Calculated properties

DFT (LDA) run on Na2LiRhH6 (Fm-3m), substitutional magnesium impurity at the lithium site, substitution level 1/4 (remark: doubtful: it includes the strain energy of another functional's geometry) finished: substitutional energy = 1.20 eV
MACE-MPA-0 (machine-learned potential) run on Ga6N4PAs (P3m1), substitutional iron impurity at the gallium site (site 5 of 6), substitution level 1/18 finished: substitutional energy = 1.73 eV
DFT-PBEsol run on HfTi4NbN6 (Pm), substitutional tin impurity at the titanium site (site 4 of 4), substitution level 1/8 finished: substitutional energy = 6.62 eV
DFT (LDA) run on BaMg2Ge2 (I4/mmm), substitutional lithium impurity at the magnesium site, substitution level 1/10 (remark: doubtful: it includes the strain energy of another functional's geometry) finished: substitutional energy = -0.08 eV
BEEF-vdW run on Ge5SSe3Te (R3m), Ga substituting for Ge (next to 3 S), 1 in 20 (remark: doubtful: it includes the strain energy of another functional's geometry) finished: substitutional energy = -0.12 eV
OFR2 run on Sc3Pd4Ag (R-3m), substitutional copper impurity at the palladium site (next to 3 Ag, 6 Pd and 5 Sc), substitution level 1/16 (remark: doubtful: it includes the strain energy of another functional's geometry) finished: substitutional energy = 1.13 eV
PET-OMAD-S (machine-learned potential) run on NbO (Pm-3m), substitutional copper impurity at the niobium site, substitution level 1/12 finished: substitutional energy = 2.53 eV
TM run on Ga6Al2N5P3 (Pm), substitutional germanium impurity at the phosphorus site (site 1 of 3), substitution level 1/6 (remark: doubtful: it includes the strain energy of another functional's geometry) finished: substitutional energy = 1.37 eV
rVV10 run on 4H(b)-TaSe2, substitutional silicon impurity at the selenium site (site 1 of 2), substitution level 1/24 finished: substitutional energy = 2.08 eV
DFT-r2SCAN run on K2HfTeO6 (Fm-3m), Ta substituting for Hf, 1 in 4 (remark: doubtful) finished: substitutional energy = 2.81 eV
MS-PBEl run on Pt2Cu5Ge (Pbam), Pd substituting for Pt, 1 in 8 (remark: doubtful: it includes the strain energy of another functional's geometry) finished: substitutional energy = 0.07 eV
DFT-PBEsol run on ScBiRu2O6 (R3), Al substituting for Sc, 1 in 4 finished: substitutional energy = 2.20 eV
DFT-PBEsol run on Sr2H3NO6 (P-62m), substitutional calcium impurity at the strontium site, substitution level 1/4 finished: substitutional energy = 0.10 eV
rVV10 run on GeBi2Te4 (R-3m), substitutional sulfur impurity at the tellurium site (3-fold site), substitution level 1/16 finished: substitutional energy = -0.25 eV
DFT-HSE06 run on gamma-TeO2 (P212121), P substituting for O (next to 1 Te), 1 in 16 (remark: doubtful) finished: substitutional energy = 4.14 eV
DFT-HSE06 run on chalcopyrite CdSnP2, substitutional manganese impurity at the cadmium site, substitution level 1/8 (remark: doubtful: it includes the strain energy of another functional's geometry) finished: substitutional energy = -0.46 eV
MACE-MPA-0 (machine-learned potential) run on Ti4Ag3 (I4/mmm), substitutional hafnium impurity at the titanium site (site 1 of 2), substitution level 1/20 finished: substitutional energy = 0.02 eV
revTPSS run on high-temperature tetragonal NbPO5, substitutional tantalum impurity at the niobium site, substitution level 1/4 (remark: doubtful: it includes the strain energy of another functional's geometry) finished: substitutional energy = -0.43 eV
DFT-PBEsol run on TiNbMo (P3m1), W substituting for Mo, 1 in 9 finished: substitutional energy = 0.16 eV
DFT-PBEsol run on Ni4Ag3In3 (P-3m1), substitutional lead impurity at the indium site (11-fold site), substitution level 1/9 finished: substitutional energy = 0.39 eV
DFT-r2SCAN run on V7Ge (Pm-3), substitutional indium impurity at the germanium site, substitution level 1/4 finished: substitutional energy = 1.96 eV
AM05 run on Co2HfSi2 (I4/mmm), La substituting for Hf, 1 in 5 (remark: doubtful: it includes the strain energy of another functional's geometry) finished: substitutional energy = 0.97 eV
DFT (LDA) run on Y8Sb3Te4 (C2/m), substitutional selenium impurity at the tellurium site (site 3 of 3), substitution level 1/8 (remark: doubtful: it includes the strain energy of another functional's geometry) finished: substitutional energy = -0.93 eV
DFT (LDA) run on Mg8Ag2In (Imm2), Sn substituting for In, 1 in 4 (remark: doubtful: it includes the strain energy of another functional's geometry) finished: substitutional energy = -0.01 eV
vdW-DF-C09 run on ZrS3 (P21/m), substitutional cobalt impurity at the sulfur site (site 1 of 3), substitution level 1/24 (remark: doubtful: it includes the strain energy of another functional's geometry) finished: substitutional energy = 2.09 eV
BLYP run on MoW2O8 (Amm2), substitutional vanadium impurity at the tungsten site (7-fold site), substitution level 1/6 (remark: doubtful: it includes the strain energy of another functional's geometry) finished: substitutional energy = -0.65 eV
MACE-MPA-0 (machine-learned potential) run on In4GaAlSb6 (C2), substitutional cadmium impurity at the indium site (site 2 of 4), substitution level 1/12 finished: substitutional energy = 0.05 eV
DFT-PBEsol run on Fe3Al (P4/mmm), Ru substituting for Fe (next to 2 Al and 12 Fe), 1 in 24 finished: substitutional energy = 0.72 eV
PET-OMat-S (machine-learned potential) run on Ga5Al3N6As2 (P3m1), substitutional sulfur impurity at the arsenic site (next to 4 Ga), substitution level 1/6 finished: substitutional energy = -1.77 eV
DFT (LDA) run on Pb7SnS8 (I4/mmm), substitutional antimony impurity at the lead site (site 1 of 2), substitution level 1/14 (remark: doubtful: it includes the strain energy of another functional's geometry) finished: substitutional energy = 1.39 eV
rMS-RPBEl run on LaNiBi (P63/mmc), Cd substituting for Bi, 1 in 12 (remark: doubtful: it includes the strain energy of another functional's geometry) finished: substitutional energy = 1.75 eV
DFT-HSE06 run on K2HZnSbS4 (P-1), substitutional strontium impurity at the potassium site (9-fold site), substitution level 1/8 (remark: doubtful: a missing or small moment may come from starting with too little spin, or none) finished: substitutional energy = -0.02 eV